Computed values

uncovered (0001) face of cobalt, surface Co atom (bonded to 9 Co, and to S of the adsorbate; 0.1 Å above the adsorbate-free surface's top heavy atom; one of 2 alike) beside intact adsorbed MeSH, coverage 1.19 per nm² by RPBE ΔSCF on r2SCAN+rVV10 geometries (remark: its lab check passed, but had no case like this; its calibration, in a metal, may not carry over; at best metastable, as a reacted form is lower; about the mean of a spin-split line) -> core-level Co 2p3/2 binding energy (from the Fermi level, calibrated to one measured line) 778.19 eV